At the r2SCAN level, IrRu3Hf4 [I4/mmm, no. 139] shows an enthalpy of formation of -0.88 eV atom⁻¹. According to r2SCAN, Ni2SnSb [P-6m2] has an enthalpy of formation of -0.26 eV atom⁻¹. According to PET-OMat-S+D3(BJ) (machine-learned potential), PtSnTiS4Se2 [Cm, no. 8] (remark: doubtful: it relaxed to a cell whose proportions differ from the given one's by over 8%) has an enthalpy of formation of -0.71 eV atom⁻¹. At the SCAN+rVV10 level, Mg2SbAsSe6 [R3, no. 146] (remark: doubtful: it includes the strain energy of another functional's geometry) shows an enthalpy of formation of -0.57 eV atom⁻¹. According to rVV10, a 2D slab of TcAg2I6 [R-3, no. 148] (1-layer-thick film) has an enthalpy of formation of -0.32 eV atom⁻¹. At the MACE-MPA-0 (machine-learned potential) level, La2SrP [R3m, no. 160] shows an enthalpy of formation of -0.73 eV atom⁻¹. At the PBEsol level, Pb3Sn2STe4 [Imm2, no. 44] shows an enthalpy of formation of -0.36 eV atom⁻¹. At the AM05 level, Sc2Se3 [R-3c, no. 167] (remark: doubtful: it includes the strain energy of another functional's geometry) shows an enthalpy of formation of -1.72 eV atom⁻¹. According to PET-OMAD-S (machine-learned potential), ordered Hf0.25Zr0.75PdGe [Cm, no. 8] has an enthalpy of formation of -0.87 eV atom⁻¹. According to r2SCAN+D3(BJ), a 2D slab of Bi2S2Se [R-3m, no. 166] (1-layer-thick film) has an enthalpy of formation of -0.40 eV atom⁻¹. At the r2SCAN+D3(BJ) level, TaNb2WS2O6 [Cm] shows an enthalpy of formation of -2.06 eV atom⁻¹. According to PBEsol+D3(BJ), ordered Cd0.5Zn0.5PbAs2 [I-4, no. 82] (remark: doubtful: it includes the strain energy of another functional's geometry) has an enthalpy of formation of 0.13 eV atom⁻¹. According to HSE06, a 2D slab of NbInO3 [R-3, no. 148] (1-layer-thick film) (remark: doubtful: it includes the strain energy of another functional's geometry) has an enthalpy of formation of -2.15 eV atom⁻¹. At the SCAN+rVV10 level, Ni3Mg [P-4m2, no. 115] (remark: doubtful: it includes the strain energy of another functional's geometry) shows an enthalpy of formation of -0.08 eV atom⁻¹. At the PET-OMAD-S (machine-learned potential) level, Al2Sc6N [Fm-3m, no. 225] shows an enthalpy of formation of -0.75 eV atom⁻¹. According to PBEsol, Au4Pd3TiSc [Cm, no. 8] has an enthalpy of formation of -0.59 eV atom⁻¹. According to r2SCAN, NbTiHf5N7 [R3m, no. 160] has an enthalpy of formation of -1.78 eV atom⁻¹. According to HSE06, AlIn2 [C2/c, no. 15] (remark: doubtful: it includes the strain energy of another functional's geometry) has an enthalpy of formation of 0.08 eV atom⁻¹. At the HSE06 level, Pd5Au [C2/m] (remark: doubtful: it includes the strain energy of another functional's geometry) shows an enthalpy of formation of -0.04 eV atom⁻¹. According to WC, GaRuCrV [F-43m, no. 216] (remark: doubtful: it includes the strain energy of another functional's geometry) has an enthalpy of formation of -0.23 eV atom⁻¹. According to MACE-MPA-0 (machine-learned potential), Ni5PdPt2 [R3m, no. 160] has an enthalpy of formation of 0.02 eV atom⁻¹. At the vdW-DF2 level, Al8Nb3 [C2/m, no. 12] (remark: doubtful: it includes the strain energy of another functional's geometry) shows an enthalpy of formation of -0.30 eV atom⁻¹. According to rSCAN, ullmannite-type IrSbSe (remark: doubtful: it includes the strain energy of another functional's geometry) has an enthalpy of formation of -0.54 eV atom⁻¹. At the SG4 level, a 2D slab of Sn2TaS2Se4 [C2/m, no. 12] (1-layer-thick film) (remark: doubtful: it includes the strain energy of another functional's geometry) shows an enthalpy of formation of -0.50 eV atom⁻¹. According to HSE06, a 2D slab of CoCl3 [R-3, no. 148] (1-layer-thick film) (remark: doubtful: it includes the strain energy of another functional's geometry) has an enthalpy of formation of -0.83 eV atom⁻¹. At the PBEsol level, HgCsFCl2 [P21/m, no. 11] shows an enthalpy of formation of -1.51 eV atom⁻¹. According to LDA, CaMgAuIn [Cmc21] (remark: doubtful: it includes the strain energy of another functional's geometry) has an enthalpy of formation of -0.62 eV atom⁻¹. At the r2SCAN+D3(BJ) level, a sheet of NaAlP2Se6 [C2] (1 layer) shows an enthalpy of formation of -0.54 eV atom⁻¹. According to PBEsol, Zn3CuSc3Si2 [P-62m, no. 189] has an enthalpy of formation of -0.62 eV atom⁻¹. According to HSE06, Sr4IrAu [P4/mmm] (remark: doubtful: it includes the strain energy of another functional's geometry) has an enthalpy of formation of -0.31 eV atom⁻¹. At the HSE06 level, MnTiTe8 [P422, no. 89] (remark: doubtful: it relaxed to a cell whose proportions differ from the given one's by over 8%) shows an enthalpy of formation of -0.28 eV atom⁻¹. At the HSE06 level, AlTi2 [Pnma, no. 62] (remark: doubtful: it includes the strain energy of another functional's geometry) shows an enthalpy of formation of -0.34 eV atom⁻¹.